Calculated properties

Calculations on NiAs-type PtSn (No. 194) with DFT (r2SCAN) yield a reflection dip wavelength λ_dip of 520 nm and a reflectance at the dip of 56 %.